## trigonal Ge2InSbTe5 in P3m1, -0.8% axial strain in the [1-100] direction
rVV10 results
near-Fermi-level density of states (DOS, window half-width ≈ 0.2 eV): 0.345 states/eV per atom
ΔE vs. the undeformed cell: 0.293 meV/atom
uniaxial stress σ (positive in tension): -0.342 GPa

## TiNbN2 in P4/mmm
revTPSS results
near-Fermi-level density of states (DOS, window half-width ≈ 0.2 eV): 0.465 states/eV per atom
mean carrier speed at the Fermi energy: 7.869 10⁵ m/s

## hexagonal ordered Ta0.5Nb0.5N in P-6m2
PBEsol+SOC results
remark: doubtful
near-Fermi-level density of states (DOS, window half-width ≈ 0.2 eV): 0.074 states/eV per atom

## orthorhombic InBPAs in Pmm2
PBE+SOC results
remark: doubtful
near-Fermi-level density of states (DOS, window half-width ≈ 0.2 eV): 0.082 states/eV per atom

## rock-salt HgTe in Fm-3m
GGA-PBE results
near-Fermi-level density of states (DOS, window half-width ≈ 0.2 eV): 0.634 states/eV per atom
mean carrier speed at the Fermi energy: 7.575 10⁵ m/s

## VReSTe3 in P3m1, at 2 GPa
r2SCAN+rVV10 results
near-Fermi-level density of states (DOS, window half-width ≈ 0.2 eV): 0.936 states/eV per atom

## La3Tl in Pm-3m, +2.4% biaxial strain in the (001) plane
vdW-DF-cx results
near-Fermi-level density of states (DOS, window half-width ≈ 0.2 eV): 1.417 states/eV per atom
mean carrier speed at the Fermi energy: 2.607 10⁵ m/s

## trigonal Au3Ag3In2Sn intermetallic in P3m1
r2SCAN+rVV10 results
near-Fermi-level density of states (DOS, window half-width ≈ 0.2 eV): 0.352 states/eV per atom

## trigonal Zr6CO in P312
r²SCAN results
near-Fermi-level density of states (DOS, window half-width ≈ 0.2 eV): 0.539 states/eV per atom

## trigonal Ti2ZrCN2 in P3m1, -1% axial strain in the [1-100] direction
GGA-PBEsol results
near-Fermi-level density of states (DOS, window half-width ≈ 0.2 eV): 0.368 states/eV per atom
ΔE vs. the undeformed cell: 1.496 meV/atom
uniaxial stress σ (positive in tension): -4.379 GPa

## cubic LiPtIn2 intermetallic in Fm-3m
rSCAN results
near-Fermi-level density of states (DOS, window half-width ≈ 0.2 eV): 0.231 states/eV per atom
mean carrier speed at the Fermi energy: 11.81 10⁵ m/s

## BAl2As2Sb in P3m1
SCAN results
near-Fermi-level density of states (DOS, window half-width ≈ 0.2 eV): 0.078 states/eV per atom

## hexagonal WRh3 intermetallic in P6_3/mmc
rSCAN results
near-Fermi-level density of states (DOS, window half-width ≈ 0.2 eV): 0.733 states/eV per atom

## PtGeSTe in R3m
r²SCAN results
near-Fermi-level density of states (DOS, window half-width ≈ 0.2 eV): 0.497 states/eV per atom
mean carrier speed at the Fermi energy: 8.514 10⁵ m/s

## orthorhombic Si4C3Ge in Amm2
MS2 results
near-Fermi-level density of states (DOS, window half-width ≈ 0.2 eV): 0.097 states/eV per atom

## trigonal Hf2ZrCN2 in P3m1
GGA-PBEsol results
near-Fermi-level density of states (DOS, window half-width ≈ 0.2 eV): 0.280 states/eV per atom

## monoclinic ZrHf2IrSi4 (zirconium hafnium iridium silicide) in Pm
GGA-PBE results
near-Fermi-level density of states (DOS, window half-width ≈ 0.2 eV): 0.366 states/eV per atom

## monoclinic ordered Zr0.75Ti0.25Si in Pm
GGA-PBEsol results
near-Fermi-level density of states (DOS, window half-width ≈ 0.2 eV): 0.285 states/eV per atom

## monoclinic Ni3Cu3Sn2 intermetallic in Pm
GGA-PBE results
near-Fermi-level density of states (DOS, window half-width ≈ 0.2 eV): 0.490 states/eV per atom

## rhombohedral Al2PBi in R3m, +0.75% isotropic strain within the (11-20) plane
AM05 results
near-Fermi-level density of states (DOS, window half-width ≈ 0.2 eV): 0.054 states/eV per atom

## Ag in R-3m
LDA (VWN) results
near-Fermi-level density of states (DOS, window half-width ≈ 0.2 eV): 0.284 states/eV per atom
mean carrier speed at the Fermi energy: 12.98 10⁵ m/s

## cubic YAuCu4 intermetallic in F-43m, ε_biax = +4.5% in the (001) plane, all other strains zero
GGA-PBE results
near-Fermi-level density of states (DOS, window half-width ≈ 0.2 eV): 0.576 states/eV per atom
ΔE vs. the undeformed cell: 40.46 meV/atom
average in-plane normal stress (+ tensile, − compressive): 8.765 GPa

## cubic Li3Cd intermetallic in Fm-3m
DFT-LDA results
near-Fermi-level density of states (DOS, window half-width ≈ 0.2 eV): 0.434 states/eV per atom
mean carrier speed at the Fermi energy: 7.848 10⁵ m/s
GH: 12.89 GPa
E_VRH: 34.09 GPa
c11: 37.29 GPa
c12: 29.35 GPa

## Hf2Zr2C3N in R-3m, +2.4% biaxial strain in the (0001) plane, other dimensions held
GGA-PBE results
near-Fermi-level density of states (DOS, window half-width ≈ 0.2 eV): 0.168 states/eV per atom
ΔE vs. the undeformed cell: 25.00 meV/atom
average in-plane normal stress (+ tensile, − compressive): 12.66 GPa